First-principles data

a Σ11(332) grain boundary in Mo with C in hole 3 and C for its roomy atom and S for its tight atom by r2SCAN (our DFT code, on a learned potential's structure, transmission mesh ang: 130) => specific resistance 1.441 fΩ m²
S-segregated Σ5(210) boundary in Cu (interstitial position 1) by r2SCAN (our DFT code, on a learned potential's structure, grain ang: 16, mesh ang: 48, relaxed ang: 11) => segregation energy per defect -1.20 eV, boundary energy γ -0.34 J/m²
Σ11(113) grain boundary in Mo with S at interstitial site 3 and a vacancy at the most open host site by r2SCAN => segregation energy per defect -0.77 eV, excess volume per unit area 1.32 Å
elementary silicon diffusion step along the O–Si⁴⁺–O linkage in model A of the Si(001)–SiO₂ boundary (around site 18, Si–O–Si = 144° and 154°) by HSE06 (VASP, on relaxed structures, cutoff ev: 600, fock grid: Normal, force limit: 0.02, mesh: 3) => E_mig 2.00 eV
atomic oxygen on the Al(111) surface following a 10 L O₂ exposure at 450 K by kinetic Monte Carlo on r2SCAN (VASP) => Θ(O) 0.27 ML
O/Rh(111) (ε = -3.5%) by r2SCAN (VASP, four layers) => adsorption energy of atomic oxygen at 1/4 monolayer coverage -2.01 eV, perpendicular stretch frequency ν_⊥ of O adatoms at 1/4 ML 533 cm⁻¹
Sn for Si in plane 4 (site 1, with 4 Si as neighbours) at a contact of amorphous Zr0.50Si0.50 on Si, sample 2 by r2SCAN (our DFT code, on VASP's structure, spin orbit: False) => segregation energy relative to the bulk 0.07 eV, ΔΦ_Bn -0.018 eV
Σ5(210) molybdenum grain boundary with the atoms at its most open and most crowded sites removed by r2SCAN => segregation energy per defect -2.32 eV, boundary energy γ 3.27 J/m², excess volume per unit area 0.310 Å
O/Ru/Rh/Ru(0001) at +3% strain by the mean of r2SCAN and BEEF-vdW => adsorption energy of atomic oxygen at 1/4 monolayer coverage -3.04 eV, adsorption energy E_ads of the O added between 1/4 and 1/2 ML -2.53 eV, differential O adsorption energy from 1/2 to 1 ML -1.96 eV, change in work function at a coverage of 1/4 monolayer 0.19 eV, perpendicular stretch frequency ν_⊥ of O adatoms at 1/4 ML 439 cm⁻¹, layer inversion energy for the two outermost layers under adsorbed oxygen 0.029 eV per atom
single Bi hop via Si⁰-Si²⁺-O (Si(001)/SiO₂ interface, model B, entry #64, r(Si-Si) = 2.35 Å, θ(Si-O-Si) = 160°) by HSE06 => defect formation energy relative to the atom in c-Si 3.77 eV
B for Si in plane 2 (site 2, with 1 Ti and 4 Si as neighbours) at a contact of amorphous Ti0.50Si0.50 on Si, sample 26 by r2SCAN (VASP, unrelaxed, k points: 4) => segregation energy relative to the bulk -0.94 eV, ΔΦ_Bn 0.160 eV
the insertion of Al(NH2) into H3Si-SiH3 by MP2 (PySCF) => ΔE_ST of the inserting species 227.74 kJ mol⁻¹
a Σ3 twist (110) grain boundary in Cu with C for its tight atom by r2SCAN => segregation energy per defect -0.69 eV, boundary energy γ 0.41 J/m², excess volume per unit area 0.444 Å, specific resistance 0.507 fΩ m²
Ge diffusion via CH₂–Si⁴⁺–CH₂ (CH₂ on O sites) around site 6 in Si(110)/SiO₂ interface model D (∠Si–O–Si = 127° and 123°) by HSE06 => defect formation energy relative to the atom in c-Si 4.91 eV, reaction energy of the hop -0.840 eV, E_mig 0.34 eV
S hopping along Si⁰-Si²⁺-O at a Si(110)/SiO2 interface, model C (entry 10: Si-Si 2.40 Å, Si-O-Si 135°) by HSE06 (VASP, on relaxed structures, arrangements: 3, test path: True) => E_mig 2.78 eV
Si⁰–Si²⁺–O diffusion pathway for germanium at the interface between (001) silicon and SiO₂ (model A, entry 38: Si–Si = 2.34 Å, Si–O–Si = 143°) by PET-MAD (a learned potential) => defect formation energy relative to the atom in c-Si 4.81 eV
oxygen on a monolayer of Rh on Pt(111), after 3 L of O2 at 600 K by kinetic Monte Carlo on the mean of r2SCAN and BEEF-vdW => Θ(O) 0.20 ML
insertion AlCl + H₃C–SiH₃ → H₃C–AlCl–SiH₃ by CCSD(T) at the basis limit => ΔE‡ for insertion 178.34 kJ mol⁻¹, ΔE of reaction -68.95 kJ mol⁻¹, ΔE_ST of the inserting species 290.86 kJ mol⁻¹
B for Si in plane 1 (site 1, with 3 Co and 2 Si as neighbours) at a contact of amorphous Co0.50Si0.50 on Si, sample 1 by r2SCAN (our DFT code, on VASP's structure, k points: 4) => segregation energy relative to the bulk -0.12 eV, ΔΦ_Bn 0.01 eV
-4.9%-strained Re(1 ML)/Pd(111) surface with adsorbed oxygen by r2SCAN (VASP, free layers: 2, k points: 12, layers: 4, spin orbit: False) => adsorption energy of atomic oxygen at 1/4 monolayer coverage -3.28 eV, perpendicular stretch frequency ν_⊥ of O adatoms at 1/4 ML 595 cm⁻¹
Σ5 (310) symmetric tilt grain boundary in copper by PET-MAD (a learned potential) => boundary energy γ 0.946 J/m², excess volume per unit area 0.297 Å
Si jump along the B–Si(II)–O linkage at the Si(110)–SiO₂ interface (B on the Si(0) site, model D, entry no. 25, Si–Si distance of 2.35 Å, Si–O–Si angle of 134°) by HSE06 (VASP, on relaxed structures, arrangements: 3) => reaction energy of the hop 1.43 eV
O-doped Cu Σ7(123) grain boundary (dopant on the large-volume substitutional site, vacancy on the small-volume site) by r2SCAN => excess volume per unit area 0.522 Å, specific resistance 0.726 fΩ m²
+3%-strained Pd(1 ML)/Ru(0001) surface with adsorbed oxygen by the mean of r2SCAN and BEEF-vdW => adsorption energy of atomic oxygen at 1/4 monolayer coverage -0.83 eV, adsorption energy E_ads of the O added between 1/4 and 1/2 ML -0.38 eV, differential O adsorption energy from 1/2 to 1 ML 0.83 eV, change in work function at a coverage of 1/4 monolayer 0.92 eV, perpendicular stretch frequency ν_⊥ of O adatoms at 1/4 ML 426 cm⁻¹, layer inversion energy for the two outermost layers under adsorbed oxygen -0.032 eV per atom